orthorhombic IrTiSi (Pnma) was studied in linear response in r2SCAN, where its λ equals 0.87. Within a learned potential, on a structure that the potential relaxed and DFT didn't, NaPdGe (P4/nmm) is found to have a MLIP-relaxed volume (no DFT relaxation) of 20.31 Å³ per atom, a MLFF formation energy E_form of the MLFF-optimised structure without DFT re-optimisation of -0.355 eV/atom and a ML-potential decomposition energy (negative if stable, structure relaxed by the potential and not by DFT) of 28 meV per atom.